| crystal | symmetry | system | functional | remark | result |
|---|---|---|---|---|---|
| gas-phase dissociative ionization e⁻ + InMe2(SMe) → InMe2 + SMe⁺ + 2 e⁻ | - | - | r2SCAN-D4//ωB97X-D3(BJ) | not checked against measurements | 0 K thermochemical limit for the reaction 12.08 eV |
| cubic In2O3 | - | O self-interstitial (O_i), charge -1, spin 1/2, about C1 symmetry, nucleus: In with 7 O at 2.15 to 2.42 Å, 2.15 Å from the atom with the most spin | DD-PBE0 on HSE06 geometries | this charge is never the stable one; the isotropic part lacks core polarization | A_iso(¹¹⁵In) -134 MHz; ¹¹⁵In anisotropic HF coupling A_aniso (A∥ = A_iso + 2A_aniso) -4.38 MHz |
| pristine tungsten (110) substrate | - | surface W atom (bonded to 10 W, and to N of the adsorbate; level with the adsorbate-free surface's top heavy atom; one of 4 alike) beside reacted NO (split into N (on W) and O (on W)), coverage 0.88 per nm² | r2SCAN on r2SCAN+rVV10 geometries | other products may be lower | net Bader charge of the tungsten atom in the ground state 0.42 e; W Bader charge (core-hole state, incl. hole charge) -0.16 e |
| clean (110) surface of molybdenum | - | reaction [C5H7O2]* + Hf(NMe2)4 → NMe2* + [C5H7O2]Hf(NMe2)3* (Hf(NMe2)4 = tetrakis(dimethylamido)hafnium) at a full inhibitor layer of acetylacetone (enol) (bound by Hacac → C5H7O2* + ½ H2; 3.3 per nm²), 1.54 nm² cell | rev-vdW-DF2//r2SCAN+rVV10 | not checked against measurements | E(adsorbed products) − E(separated reactants) 1.35 eV |
| amorphous In-Ga-Zn oxide (In:Ga:Zn = 3:1:2) | - | In atom (bonded to 6 O; 3.67 Å from the defect) at an O vacancy (charge +2; the missing O was bonded to 3 In and 1 Zn; nearest metals In at 2.4 Å, In at 2.5 Å, In at 2.6 Å, Zn at 2.8 Å and In at 3.5 Å) | HSE06 on r2SCAN geometries | such values missed their lab check, which had only other elements; a learned potential made the glass | ¹¹⁵In NMR quadrupolar coupling parameter C_Q -111 MHz |
| antipolar orthorhombic (Pbca) ZrO2 with Ba on 6.25% of the cation sites and compensating vacancies on 3.12% of the O sites | - | stress-free, one quasi-random Zr30Ba2O62 cell | HSE06 on r2SCAN+rVV10 geometries | not checked against measurements | highest occupied level relative to that of the polar Pca2_1 phase, aligned at the anions -0.10 eV; CBM relative to the polar Pca21 phase's CBM, anion-aligned 0.00 eV |
| rutile TiO2 with 1 Ti replaced by Al and 1 O by F in a supercell of 8 formula units | - | lowest arrangement found, (110) film clamped to the lattice of IrO2, space group Cm, the ideal rutile cell's axes a ≤ b, single domain at 0 K and fixed strain | r2SCAN+rVV10 with PBEsol's Born charges and ε∞ | this method missed its lab check; the cell is polar, so this may be a frozen ferroelectric's response; r2SCAN+rVV10 missed a lab check of how strain shifts anatase's soft mode; undoped rutile TiO2 comes out much too soft | out-of-plane induced polarization at 1 MV/cm (softer sense) 8.28 μC/cm2; volumetric energy storage density (ESD) at 1 MV/cm across the film thickness in the softer bias polarity 4.08 J/cm³ |
| gas-phase reaction [ZnCl(OH)]2 → 2 ZnCl(OH) | - | - | ωB97M-V//PBE0-D3(BJ) | not checked against measurements | heat of dissociation at 298 K 170.9 kJ/mol; reaction Gibbs energy, ΔrG, at T = 298 K and p = 1 bar 121 kJ/mol; reaction Gibbs energy, ΔrG, at T = 500 K and p = 1 bar 86 kJ/mol; reaction Gibbs energy, ΔrG, at T = 700 K and p = 1 bar 51 kJ/mol |
| parallel bilayer of CdI2-type PbCl2 on InSe in AbbA CaB stacking | - | sites lettered from the bottom, anions in capitals, strained to a common lattice | DFT-LDA | not checked against measurements | stacking energy relative to AbbA BcA -10.42 meV per unit cell; interlayer spacing d (between the facing atomic planes) 2.733 Å; electrostatic potential of the top vacuum region relative to the bottom one 33.2 mV; rigid-layer shear (C) mode frequency 16.8 1/cm; layer-breathing phonon frequency with the layers treated as rigid 25.5 1/cm |
| diamond-cubic Ge | Fd-3m | C migration by the interstitial mechanism, path: the lowest for long-range travel, charge 0 | r2SCAN meta-GGA | this method missed its lab check | ΔVm (> 0 if the migration barrier rises under compression) 3.2 Å³; minimum ∂Em/∂ε_biax over orientations, (001) plane, tensile strain positive -41 meV/%; biaxial strain sensitivity of the activation energy for migration, (001) plane, tension positive, signed maximum over orientations 27 meV/%; (∂Em/∂ε)_min over orientations, uniaxial stress along [110], tension positive -66 meV/%; max. dE_m/dε over orientations (uniaxial stress ∥ [110], tensile ε > 0) 29 meV/% |
| wurtzite AlN alloyed with Sr and Ti at 25% and 25% of the cation sites, respectively | - | stress-free, one quasi-random Al24Sr12Ti12N48 cell, single domain | DFT-LDA | not checked against measurements | elastic tensor component C11 223 GPa; elastic tensor component C12 126 GPa; elastic tensor component C13 100 GPa; elastic tensor component C33 180 GPa; elastic tensor component C44 67 GPa |
| gas-phase electron–AsBr2 collision process yielding the AsBr⁺ fragment ion, a neutral Br atom and 2 free electrons | - | - | B2GP-PLYP-D3(BJ)//ωB97X-D3(BJ) | not checked against measurements | 0 K thermochemical limit for the reaction 11.26 eV |
| reaction Al(C2H5)2(Cp)* → Al(C2H5)2* + (Cp)* on Al/Sc-terminated Al3Sc(111) | - | - | RPBE//rev-vdW-DF2 | the reactant is unbound in this method, so this means little; the top lies below the separated reactants or products | activation barrier relative to the adsorbed reactant -0.13 eV |
| Y-doped, O-deficient anatase TiO2 (2 Y_Ti + 1 V_O in 8 f.u.) | - | lowest arrangement found, stress-free, space group P1 | r2SCAN+rVV10 | not checked against measurements; the anatase cell is probably only metastable; the anatase cell is partly reconstructed | computed energy gap 3.23 eV |
| SrZrO3 crystallized in a perovskite lattice | - | (001) film at -1% biaxial strain, space group P21/m | DD-PBE0 on r2SCAN+rVV10 geometries | not checked against measurements | computed energy gap 5.81 eV |
| In-Ga-Zn oxide (amorphous, 1:3:6 metal atomic ratio) | - | O atom (bonded to 1 Ga and 2 Zn; 2.99 Å from the defect) at an O vacancy (charge +2; the missing O was bonded to 1 In and 2 Zn; nearest metals In at 2.3 Å, Zn at 2.6 Å, Zn at 2.9 Å, Zn at 2.9 Å and Zn at 3.1 Å) | LAK on r2SCAN geometries | such values missed their lab check; a learned potential made the glass | C_Q (e²qQ/h) of ¹⁷O 5.17 MHz |
| Si | Fd-3m, cubic | ordered alloy with As substituting for 1 of 32 Si atoms, neutral Si31As cell of symmetry I-43m, in tension along [111], other stresses relaxed | r2SCAN meta-GGA | run without spin, though a magnetic state lies lower at the highest stress | relative change in volume ΔV/V0 under 1% tensile strain 0.5 %; relative change in volume ΔV/V0 under 2.5% tensile strain 1.4 %; relative change in volume ΔV/V0 under 5% tensile strain 3.1 %; relative change in volume ΔV/V0 under 7.5% tensile strain 4.9 %; relative change in volume ΔV/V0 under 10% tensile strain 6.9 %; relative change in volume ΔV/V0 under 12.5% tensile strain 9.0 % |
| OSG network (SiCOH) of composition Si32C16O48H32 whose bridging units are 25% CH2 | - | reaction Si-C + NH3 → Si-NH2 + H-C of one molecule with one Si-C bond, at one 1.86 Å bond picked for a low transition state, with the attacked Si bonded to 2 O and 2 C, and the leaving C to 2 H and 2 Si at angles of 105°, 106° and 126° to the bond | PBE0-D3(BJ) on r2SCAN+rVV10 geometries | the same calculation in r2SCAN+rVV10 missed its lab check on reaction energies; the glass is a bond-switching model | product-state energy with the free molecule plus empty glass as the zero of energy (negative = more stable) -0.37 eV |
| gas-phase reaction Cu(NEtMe) → Cu(NHMe) + C2H4 | - | - | CCSD(T)//PBE0-D3(BJ) | not checked against measurements | heat of reaction at 298 K (ΔH, negative if exothermic) 83.4 kJ/mol |
| gas-phase reaction Si(GeH3)F3 → SiF3 + GeH3 | - | - | PBE0-D3(BJ) | - | bond dissociation enthalpy at 298 K 321.5 kJ/mol; reaction entropy ΔSr (298 K, 1 bar) 162 J/(mol K) |
| clean (0001) surface of ruthenium | - | methoxo(methyl)bis(methylcyclopentadienyl)hafnium adsorbed on a full inhibitor layer of butylphosphonic acid (bound by BuPO3H2 → PC4H10O3* + ½ H2; 5.7 per nm²), less one molecule per cell,, 1.57 nm² cell | rev-vdW-DF2//r2SCAN+rVV10 | not checked against measurements; includes a rearrangement of the surface; the reference layer relaxed to a lower form | E_ads of the molecule (negative = bound) -0.73 eV |
| monoclinic HfO2 | - | Si-for-Hf substitution next to a N interstitial (Si_Hf–N_i), charge +3, atom: O with 1 N at 1.39 Å and 2 Hf at 2.18 to 2.37 Å, 1.4 Å from the defect | r2SCAN meta-GGA | - | net Bader charge on O in the ground state -0.81 e; O Bader charge variation ΔQ with respect to the perfect lattice 0.48 e |
| the Σ67 (337)[1-10] symmetric tilt grain boundary in rock-salt TaC | - | - | DFT (PBEsol) | not checked against measurements | work of separation of the interface 4.58 J/m² |
| the reaction Mo(NH2)(HF)F2* → Mo(NH2)F2* + HF* on Mo/N-terminated β-Mo2N(001) | - | - | RPBE//rev-vdW-DF2 | this method puts whole depositions too far uphill | reaction energy relative to isolated adsorbed species, without coadsorbate interactions -0.14 eV |
| low-density a-InGaZnO4 model with ρ = 5.53 g·cm⁻³ | - | O atom (neighbours Ga at 1.83 Å (which has 4 O), Zn at 2.02 Å (4 O), In at 2.11 Å (5 O); 2.98 Å from the defect) at interstitial H (charge -1; as H on metal; nearest metals Ga at 1.5 Å, Ga at 2.5 Å, Zn at 2.8 Å, Ga at 3.3 Å and Ga at 3.4 Å) | r2SCAN ΔSCF | not checked against measurements; a learned potential made the glass; usually not the lowest form at this charge; includes a lasting rearrangement of the glass; without the cell's charged background, about 0.2 eV higher per unit of positive charge | O 1s binding energy relative to the average for oxygen in the defect-free film -0.04 eV |
| second transition state for Si–Ge bond cleavage in Si(OH)3-GeH3 (SiGe cluster model) by HF in aqueous solution | - | 3 further explicit waters, etchant at 1 mol/L, associative path; at this point: Si-Ge breaks | B3LYP-D4/C-PCM | - | Si–Ge(leaving group) distance 3.176 Å; magnitude of the imaginary wavenumber 73 1/cm |
| pair of neutral N and Sn atoms in vacuum | - | lowest electronic state found, relative to the separate atoms | scalar-relativistic Hartree-Fock | not checked against measurements | E_int at R = 0.45 Å 995.8 eV; E_int at R = 0.5 Å 738.5 eV; E_int at R = 0.6 Å 415.0 eV; E_int at R = 0.7 Å 244.4 eV; E_int at R = 0.8 Å 150.4 eV; E_int at R = 0.9 Å 95.72 eV |
| gas-phase reaction Ta(CH3O)5 → TaO(CH3O)4 + CH3 | - | - | a collision-limit estimate on ωB97M(2)//PBE0-D3(BJ) with Lindemann falloff | not checked against measurements | log10 of the upper-bound first-order rate constant (s⁻¹) at 300 °C under 100 Pa of N2 -15.2 |
| Si0.5Ge0.5(100)-(2×1), with one H on each dimer atom, then modified (added HF: 3.3 per nm²) | - | recoil ejection of GeH2 from the surface, kick along the outward normal to the group GeH2 as a whole, which has 2 Ge-Si bonds to the surface and whose Ge lies 3.16 Å below the highest atom, 1.22 nm² cell at 0 K | r2SCAN meta-GGA | - | mean length of its Ge-Si bonds to the surface (before the kick) 2.37 Å; mean Ge-H bond length within the group (before the kick) 1.54 Å; initial net Bader charge of the group -0.21 e |
| IrZr | Cmcm, orthorhombic | - | HSE06 hybrid DFT | not checked against measurements | ρ₀λ product along a (constant mean free path approximation) 9.92 ×10⁻¹⁶ Ω m²; ρ₀λ product along b (constant mean free path approximation) 59.6 ×10⁻¹⁶ Ω m²; ρ₀λ product along c (constant mean free path approximation) 22.3 ×10⁻¹⁶ Ω m²; direction-averaged ρ₀λ product (constant mean free path approximation) 18.5 ×10⁻¹⁶ Ω m² |
| single H adatom on the Ni(111) surface | - | - | transition-state theory on RPBE | the same calculation in r2SCAN+rVV10 missed its lab check on barriers; only a scale, as the barrier is under 3 kT | hop frequency per pathway in the easiest direction at 400 °C 1.5e+12 s⁻¹ |
| sinoite (N2OSi2) | - | N antisite on the O site next to a H interstitial (N_O–H_i), charge +1, spin 1/2, about Cs symmetry, nucleus: Si with 1 O at 1.62 Å and 3 N at 1.71 to 1.74 Å, 3.64 Å from the atom with the most spin, mean of 2 alike | DD-PBE0 on HSE06 geometries | - | local spin population from Voronoi analysis 0.000 electrons |